First-principles data

| crystal | space group | method | remark | result |
|---|---|---|---|---|
| CeThN2Te | I4mm, No. 107 | r²SCAN | - | electron effective mass 20.00 mₑ |
| Hf5In3B | P6_3/mcm, No. 193 | r²SCAN | - | total DOS at the Fermi energy calculated with SOC 0.49 per eV per atom |
| Zr5Co6Zn | Immm, No. 71 | r²SCAN | - | heat of formation -0.3 eV atom⁻¹ |
| Rb4CuAgAs2 | C2/m, No. 12 | r2SCAN+rVV10 | - | formation energy relative to the convex hull 1 meV/atom; cohesive energy per atom 2.53 eV atom⁻¹; mass density 4.43 g/cm3 |
| wolframite-type MgMoO4 | - | r²SCAN | elastically unstable | elastic tensor component C44 52.0 GPa; elastic tensor component C55 89.3 GPa; elastic tensor component C66 23.9 GPa; elastic tensor component C15 10.5 GPa; elastic tensor component C25 -6.6 GPa; elastic tensor component C35 22.4 GPa |
| ScNiGe | Pnma | r²SCAN | - | ε″ (interband, 3 eV) 13; ε″ (interband, 5 eV) 9.4 |
| Tl2IrF6 | P-3m1, No. 164 | r²SCAN | - | minimum iridium–fluorine bond distance d_min 1.95 angstrom; minimum thallium–fluorine bond distance d_min 2.94 angstrom |
| Zr4ZnC3 | P6_3/mmc, No. 194 | r²SCAN | - | CIE L* 69; redness (a*) -4; b* value -4; CIELAB chroma C* 6 |
| Rb2Ag2GeSe4 | Fddd, No. 70 | r2SCAN+rVV10 shifted to the HSE06 gap | - | calculated optical absorption onset relative to Eg 0.29 eV; absorption threshold for vertical transitions at α = 10 μm⁻¹ 2.94 eV; direct optical absorption coefficient α at λ = 589 nm 0.00 per μm; ideal solar conversion efficiency of a 0.5 micron thick PV cell without phonon-assisted absorption 10.9 % |
| La3Ni2Ga3 | C2/m, No. 12 | r²SCAN | - | average Bader charge of La 1.27 e; average Bader charge of Ni -0.74 e; average Bader charge of Ga -0.77 e |
| CuMnGaS4 | P4_122, No. 91 | r²SCAN | - | formation energy relative to the convex hull 36 meV/atom; cohesive energy per atom 3.82 eV atom⁻¹; mass density 4.34 g/cm3 |
| MgZr4Zn3 | P4/mmm, No. 123 | r²SCAN | - | ε″ (interband, 3 eV) 15; ε″ (interband, 5 eV) 5.8 |
| Y3CAs | Cmcm | r²SCAN | - | ρλ figure of merit along the worst transport axis 134 ×10⁻¹⁶ Ω m² |
| NbPd2Pt9 | P4/mmm, No. 123 | r²SCAN | - | CIE L* 86; redness (a*) 1; b* value 5; CIELAB chroma C* 5 |
| Zr5AgSb3 | P63/mcm | r²SCAN | - | mean atoms-in-molecules (AIM) basin volume for Zr 16.6 Å³; mean atoms-in-molecules (AIM) basin volume for Ag 21.6 Å³; mean atoms-in-molecules (AIM) basin volume for Sb 29.5 Å³ |
| Au(NO2)(NO3)4 | P2_1/c, No. 14 | r2SCAN+rVV10 shifted to the HSE06 gap | - | absorption threshold for vertical transitions at α = 1 μm⁻¹ 3.79 eV; calculated optical absorption onset relative to Eg 0.02 eV; absorption threshold for vertical transitions at α = 10 μm⁻¹ 3.83 eV; direct optical absorption coefficient α at λ = 589 nm 0.00 per μm; ideal solar conversion efficiency of a 0.5 micron thick PV cell without phonon-assisted absorption 0.3 % |
| Hf2Cu2Ga3 | C2/m | r²SCAN | - | Hf 5d electron count per atom (filled states) 3.1; mean energy of the filled hafnium 5d states measured from the Fermi level -2.38 eV; Cu 3d electron count per atom (filled states) 9.6; mean energy of the filled copper 3d states measured from the Fermi level -3.85 eV; Ga 4s electron count per atom (filled states) 1.0; mean energy of the filled gallium 4s states measured from the Fermi level -7.40 eV |
| TlSe-type TlInTe2 | - | r2SCAN+rVV10 shifted to the HSE06 gap | - | long-wavelength limit of the optical refractive index n∞ 3.36; optical dielectric constant 11.3; index of refraction at 589 nm 4.17; long-wavelength birefringence 0.147; birefringence at a wavelength of 589 nm 0.393; absorption threshold for vertical transitions at α = 1 μm⁻¹ 1.55 eV |
| SrMgSbF | P4/nmm, No. 129 | r2SCAN shifted to the HSE06 gap | - | long-wavelength limit of the optical refractive index n∞ 2.64; optical dielectric constant 6.97; index of refraction at 589 nm 2.96; long-wavelength birefringence 0.111; birefringence at a wavelength of 589 nm 0.206; absorption threshold for vertical transitions at α = 1 μm⁻¹ 2.82 eV |
| Rb2SeO3 | P321, No. 150 | r2SCAN shifted to the HSE06 gap | - | absorption threshold for vertical transitions at α = 1 μm⁻¹ 5.88 eV; calculated optical absorption onset relative to Eg 0.21 eV; absorption threshold for vertical transitions at α = 10 μm⁻¹ 5.92 eV; direct optical absorption coefficient α at λ = 589 nm 0.00 per μm; ideal solar conversion efficiency of a 0.5 micron thick PV cell without phonon-assisted absorption 0.0 % |
| YScCr2B8 | Pmc2_1, No. 26 | r²SCAN | - | spin polarization at EF -1 % |
| Zn3Ga2 | R-3m, No. 166 | r²SCAN | - | Zn 3d electron count per atom (filled states) 10; mean energy of the filled zinc 3d states measured from the Fermi level -7.91 eV; Ga 4s electron count per atom (filled states) 1.2; mean energy of the filled gallium 4s states measured from the Fermi level -5.66 eV; Ga 4p electron count per atom (filled states) 2.1; mean energy of the filled gallium 4p states measured from the Fermi level -4.66 eV |
| Ca2Pt4GeAs3 | P-4m2 | r²SCAN | - | atomic volume 19 A^3/atom |
| Nb3NiSi3 | C2/m | r²SCAN | - | EFG Vzz (Ni) 3.01 ×10²¹ V/m²; Ni quadrupolar asymmetry parameter ηQ 0.22; magnitude of the Ni quadrupole coupling constant 11.8 MHz; highest ν_NQR(Ni) 5.94 MHz |